DFT results

BaTl2In2 (I4/mmm)
functional: r²SCAN
highest vibration at Γ, without the longitudinal shift: 156 cm⁻¹
lowest optical vibration: 26 cm⁻¹
frequency of Ba in step with its own copies: 53 cm⁻¹